First-principles data

When the C-F pair (C_S–F_S) in 2H-molybdenum disulfide (P63/mmc, #194) (2H, expt. lattice, q = 0, defect point group C_3v) is calculated with PBEsol, the mean separation of the defect's carbon atom from 3 neighbouring molybdenum atoms is 1.992 Å and the mean separation of the defect's fluorine atom from 3 neighbouring molybdenum atoms is 2.294 Å.